Computed values

Crystal & Case & Functional & Remark & Result \\
\hline
amorphous In-Ga-O with In:Ga = 1:2 & Ga atom (bonded to 4 O; 2.99 Å from the defect) at interstitial H (charge +1; as a hydroxyl; nearest metals Ga at 2.3 Å, Ga at 2.4 Å, In at 2.8 Å, Ga at 3.0 Å and Ga at 3.0 Å) & DFT-r2SCAN & not checked against measurements; a learned potential made the glass; without the cell's charged background, about 0.2 eV higher per unit of positive charge; with the core hole its sign may differ & initial-state ΔBE(Ga 1s) vs. the Ga mean in the defect-free film 0.21 eV; change in the atom's initial-state Ga 1s binding energy on introducing the defect 0.05 eV \\
amorphous phase of In-Ga-Zn-O with 2:3:1 cation stoichiometry & Ga atom (bonded to 4 O; 3.66 Å from the defect) at an O vacancy with one H 2.1 Å away (charge -1; as H on metal; the missing O was bonded to 1 In and 2 Ga; the metals nearest to the vacant site are Ga at 1.6 Å, Ga at 1.6 Å, In at 2.3 Å, Ga at 3.5 Å and Ga at 3.8 Å) & DFT-r2SCAN & not checked against measurements; a learned potential made the glass; metals trap two of the electrons, and in HSE06 such forms are almost never as stable as charge +1; without the cell's charged background, about 0.2 eV higher per unit of positive charge; with the core hole its sign may differ & initial-state ΔBE(Ga 1s) vs. the Ga mean in the defect-free film -0.05 eV; change in the atom's initial-state Ga 1s binding energy on introducing the defect -0.09 eV \\
amorphous phase of In-Ga-Zn-O with 1:3:2 cation stoichiometry & Ga atom (neighbours O at 1.81, 1.86, 1.87 and 1.90 Å; nearest metal Ga at 3.09 Å), melt-quench model no. 6, without defects & DFT-r2SCAN & not checked against measurements; a learned potential made the glass & initial-state ΔBE(Ga 1s) vs. the Ga mean in the defect-free film -0.08 eV \\
amorphous phase of In-Ga-Zn-O with 1:4:1 cation stoichiometry & Ga atom (bonded to 6 O; 3.91 Å from the defect) at interstitial H (charge +1; as a hydroxyl; nearest metals Ga at 2.4 Å, In at 2.7 Å, Ga at 3.0 Å, Zn at 3.1 Å and Ga at 3.4 Å) & DFT-r2SCAN & not checked against measurements; a learned potential made the glass; without the cell's charged background, about 0.2 eV higher per unit of positive charge; with the core hole its sign may differ & initial-state ΔBE(Ga 1s) vs. the Ga mean in the defect-free film -0.12 eV; change in the atom's initial-state Ga 1s binding energy on introducing the defect 0.04 eV \\
amorphous In-Ga-O with In:Ga = 1:5 & Ga atom (bonded to 4 O; 3.79 Å from the defect) at an O vacancy (charge +2; the missing O was bonded to 3 Ga; nearest metals Ga at 1.8 Å, Ga at 1.9 Å, Ga at 3.3 Å, Ga at 3.5 Å and Ga at 3.6 Å) & DFT-r2SCAN & not checked against measurements; a learned potential made the glass; includes a lasting rearrangement of the glass; without the cell's charged background, about 0.2 eV higher per unit of positive charge; with the core hole its sign may differ & initial-state ΔBE(Ga 1s) vs. the Ga mean in the defect-free film 0.39 eV; change in the atom's initial-state Ga 1s binding energy on introducing the defect 0.14 eV \\
amorphous Ga-Zn-O with Ga:Zn = 5:1 & Ga atom (bonded to 4 O; 2.90 Å from the defect) at an O vacancy holding one H (charge -1; as H on metal; the missing O was bonded to 2 Ga and 1 Zn; nearest metals Ga at 1.6 Å, Ga at 1.6 Å, Zn at 2.3 Å, Ga at 2.9 Å and Ga at 3.1 Å) & DFT-r2SCAN & not checked against measurements; a learned potential made the glass; metals trap two of the electrons; without the cell's charged background, about 0.2 eV higher per unit of positive charge; with the core hole its sign may differ & initial-state ΔBE(Ga 1s) vs. the Ga mean in the defect-free film 0.33 eV; change in the atom's initial-state Ga 1s binding energy on introducing the defect 0.06 eV \\
amorphous In-Ga-O with In:Ga = 1:1 & Ga atom (neighbours O at 1.82, 1.89 and 1.93 Å; H at 1.56 Å; nearest metal Ga at 2.88 Å; 1.56 Å from the defect) at an O vacancy with one H 3.0 Å away (charge +1; as H on metal; the missing O was bonded to 2 In and 2 Ga; the metals nearest to the vacant site are In at 2.2 Å, Ga at 2.4 Å, Ga at 2.4 Å, In at 2.8 Å and Ga at 3.4 Å) & DFT-r2SCAN & not checked against measurements; a learned potential made the glass; without the cell's charged background, about 0.2 eV higher per unit of positive charge; with the core hole its sign may differ & initial-state ΔBE(Ga 1s) vs. the Ga mean in the defect-free film -0.02 eV; change in the atom's initial-state Ga 1s binding energy on introducing the defect -0.05 eV \\
amorphous Ga-Zn-O with Ga:Zn = 1:2 & Ga atom (bonded to 5 O; 3.85 Å from the defect) at an O vacancy (charge 0; the missing O was bonded to 2 Ga and 1 Zn; nearest metals Zn at 1.5 Å, Ga at 1.9 Å, Ga at 2.4 Å, Zn at 3.2 Å and Zn at 3.4 Å) & DFT-r2SCAN & not checked against measurements; a learned potential made the glass; with the core hole its sign may differ & initial-state ΔBE(Ga 1s) vs. the Ga mean in the defect-free film 0.58 eV; change in the atom's initial-state Ga 1s binding energy on introducing the defect 0.67 eV \\
amorphous Ga-Zn oxide (Ga:Zn = 2:1) & Ga atom (bonded to 4 O; 3.73 Å from the defect) (the lower in shift of 2 such) at an O vacancy holding one H (charge -1; as H on metal; the missing O was bonded to 3 Ga; nearest metals Ga at 1.6 Å, Ga at 1.7 Å, Ga at 2.2 Å, Zn at 3.3 Å and Ga at 3.5 Å) & DFT-r2SCAN & not checked against measurements; a learned potential made the glass; metals trap two of the electrons; without the cell's charged background, about 0.2 eV higher per unit of positive charge; with the core hole its sign may differ & initial-state ΔBE(Ga 1s) vs. the Ga mean in the defect-free film -0.14 eV; change in the atom's initial-state Ga 1s binding energy on introducing the defect -0.10 eV \\
amorphous In-Ga-Zn oxide (In:Ga:Zn = 3:1:1) & Ga atom (bonded to 4 O; 3.67 Å from the defect) at interstitial H (charge -1; as H on metal; nearest metals Zn at 1.6 Å, In at 2.0 Å, In at 2.7 Å, Ga at 3.1 Å and In at 3.4 Å) & DFT-r2SCAN & not checked against measurements; a learned potential made the glass; usually not the lowest form at this charge; without the cell's charged background, about 0.2 eV higher per unit of positive charge; with the core hole its sign may differ & initial-state ΔBE(Ga 1s) vs. the Ga mean in the defect-free film -0.33 eV; change in the atom's initial-state Ga 1s binding energy on introducing the defect -0.18 eV \\
Ga$_{2}$O$_{3}$ (amorphous) & Ga atom (bonded to 4 O; 3.48 Å from the defect) at an O vacancy holding two H (charge +2; as one H on metal and a hydroxyl; the missing O was bonded to 3 Ga; nearest metals Ga at 1.8 Å, Ga at 1.9 Å, Ga at 2.3 Å, Ga at 3.0 Å and Ga at 3.7 Å) & DFT-r2SCAN & not checked against measurements; a learned potential made the glass; without the cell's charged background, about 0.2 eV higher per unit of positive charge; with the core hole its sign may differ & initial-state ΔBE(Ga 1s) vs. the Ga mean in the defect-free film 0.35 eV; change in the atom's initial-state Ga 1s binding energy on introducing the defect 0.14 eV \\
amorphous Ga-Zn-O with Ga:Zn = 1:5 & Ga atom (bonded to 4 O; 3.51 Å from the defect) at interstitial H (charge -1; as H on metal; nearest metals Zn at 1.6 Å, Zn at 1.7 Å, Ga at 3.3 Å, Zn at 3.4 Å and Zn at 3.5 Å) & DFT-r2SCAN & not checked against measurements; a learned potential made the glass; usually not the lowest form at this charge; includes a lasting rearrangement of the glass; without the cell's charged background, about 0.2 eV higher per unit of positive charge; with the core hole its sign may differ & initial-state ΔBE(Ga 1s) vs. the Ga mean in the defect-free film 0.16 eV; change in the atom's initial-state Ga 1s binding energy on introducing the defect 0.06 eV \\
amorphous In-Ga-O with In:Ga = 2:1 & Ga atom (bonded to 6 O; 3.41 Å from the defect) at an O vacancy holding one H (charge -1; as H on metal; the missing O was bonded to 2 In and 1 Ga; nearest metals Ga at 1.5 Å, In at 2.0 Å, In at 2.6 Å, In at 3.2 Å and Ga at 3.2 Å) & DFT-r2SCAN & not checked against measurements; a learned potential made the glass; it may ionize in a larger cell; metals trap two of the electrons, and in HSE06 such forms are almost never as stable as charge +1; without the cell's charged background, about 0.2 eV higher per unit of positive charge; with the core hole its sign may differ & initial-state ΔBE(Ga 1s) vs. the Ga mean in the defect-free film 0.03 eV; change in the atom's initial-state Ga 1s binding energy on introducing the defect -0.01 eV \\
amorphous In-Ga oxide (In:Ga = 3:1) & Ga atom (bonded to 4 O; 3.74 Å from the defect) at an O vacancy holding one H (charge +1; as H on metal; the missing O was bonded to 3 In and 1 Ga; nearest metals In at 2.1 Å, In at 2.1 Å, Ga at 2.4 Å, In at 2.6 Å and In at 3.6 Å) & DFT-r2SCAN & not checked against measurements; a learned potential made the glass; without the cell's charged background, about 0.2 eV higher per unit of positive charge; with the core hole its sign may differ & initial-state ΔBE(Ga 1s) vs. the Ga mean in the defect-free film 0.20 eV; change in the atom's initial-state Ga 1s binding energy on introducing the defect 0.01 eV \\
amorphous phase of In-Ga-Zn-O with 1:1:2 cation stoichiometry & Ga atom (bonded to 4 O; 3.52 Å from the defect) at interstitial H (charge -1; as H on metal; nearest metals Zn at 1.8 Å, Zn at 1.8 Å, Zn at 2.5 Å, Zn at 2.7 Å and In at 3.0 Å) & DFT-r2SCAN & not checked against measurements; a learned potential made the glass; usually not the lowest form at this charge; without the cell's charged background, about 0.2 eV higher per unit of positive charge; with the core hole its sign may differ & initial-state ΔBE(Ga 1s) vs. the Ga mean in the defect-free film -0.18 eV; change in the atom's initial-state Ga 1s binding energy on introducing the defect 0.01 eV \\
amorphous phase of In-Ga-Zn-O with 1:2:1 cation stoichiometry & Ga atom (bonded to 4 O; 3.15 Å from the defect) at interstitial H (charge -1; as H on metal; nearest metals Zn at 1.6 Å, Ga at 1.9 Å, Ga at 3.0 Å, Ga at 3.1 Å and Ga at 3.2 Å) & DFT-r2SCAN & not checked against measurements; a learned potential made the glass; usually not the lowest form at this charge; without the cell's charged background, about 0.2 eV higher per unit of positive charge; with the core hole its sign may differ & initial-state ΔBE(Ga 1s) vs. the Ga mean in the defect-free film 0.27 eV; change in the atom's initial-state Ga 1s binding energy on introducing the defect 0.05 eV \\
amorphous In-Ga-Zn oxide (In:Ga:Zn = 3:2:1) & Ga atom (bonded to 4 O; 2.80 Å from the defect) at an O vacancy holding one H (charge +1; as H on metal; the missing O was bonded to 1 In, 2 Ga and 1 Zn; nearest metals Ga at 1.8 Å, In at 2.0 Å, Ga at 2.6 Å, Zn at 3.1 Å and Ga at 3.2 Å) & DFT-r2SCAN & not checked against measurements; a learned potential made the glass; without the cell's charged background, about 0.2 eV higher per unit of positive charge; with the core hole its sign may differ & initial-state ΔBE(Ga 1s) vs. the Ga mean in the defect-free film -0.24 eV; change in the atom's initial-state Ga 1s binding energy on introducing the defect -0.04 eV \\
amorphous InGaZnO4 of low density (5.24 g/cm³) & Ga atom (bonded to 4 O; 2.84 Å from the defect) at an O vacancy holding one H (charge -1; as H on metal; the missing O was bonded to 1 In, 1 Ga and 1 Zn; nearest metals Ga at 1.5 Å, Zn at 1.7 Å, In at 2.3 Å, Zn at 3.0 Å and Zn at 3.3 Å) & DFT-r2SCAN & not checked against measurements; a learned potential made the glass; it may ionize in a larger cell; metals trap two of the electrons, and in HSE06 such forms are almost never as stable as charge +1; without the cell's charged background, about 0.2 eV higher per unit of positive charge; with the core hole its sign may differ & initial-state ΔBE(Ga 1s) vs. the Ga mean in the defect-free film -0.17 eV; change in the atom's initial-state Ga 1s binding energy on introducing the defect 0.08 eV \\